Computed values

DFT (r2SCAN) run on RuSi (P21/c) finished: least unscreened plasma energy over polarisations = 2.28 eV
DFT (r2SCAN) run on V5SiC2 (I4/mcm) finished: least unscreened plasma energy over polarisations = 3.13 eV
DFT (r2SCAN) run on NbRhP (Pnma) finished: least unscreened plasma energy over polarisations = 2.83 eV, lowest plasmon = 22.14 eV, width of hyperbolic range = 0.00 eV
DFT (r2SCAN) run on BaRhAsF (P4/nmm) finished: least unscreened plasma energy over polarisations = 0.12 eV
DFT (r2SCAN) run on Mn2SiB2 (Cmmm) finished: least unscreened plasma energy over polarisations = 2.60 eV, lowest plasmon = 23.68 eV, width of hyperbolic range = 0.00 eV
DFT (r2SCAN) run on Re3P4 (C2/m) finished: least unscreened plasma energy over polarisations = 2.38 eV
DFT (r2SCAN) run on Mg2Rh5GeB2 (P4/mbm) finished: least unscreened plasma energy over polarisations = 2.54 eV, lowest plasmon = 18.11 eV, width of hyperbolic range = 0.00 eV
DFT (r2SCAN) run on Ru3AlGe2 (P4/mmm) finished: least unscreened plasma energy over polarisations = 5.64 eV, lowest plasmon = 22.84 eV, width of hyperbolic range = 0.00 eV
DFT (r2SCAN) run on ZrIr6Si4 (P-6m2) finished: least unscreened plasma energy over polarisations = 2.34 eV, lowest plasmon = 22.76 eV, width of hyperbolic range = 0.00 eV
DFT (r2SCAN) run on TaCoB3 (Cmcm) finished: least unscreened plasma energy over polarisations = 3.49 eV, lowest plasmon = 23.44 eV, width of hyperbolic range = 0.00 eV
DFT (r2SCAN) run on MgRu6P4 (P-6m2) finished: least unscreened plasma energy over polarisations = 2.77 eV, lowest plasmon = 22.75 eV, width of hyperbolic range = 0.00 eV
DFT (r2SCAN) run on NbW7 (P4/mmm) finished: least unscreened plasma energy over polarisations = 6.31 eV, lowest plasmon = 15.48 eV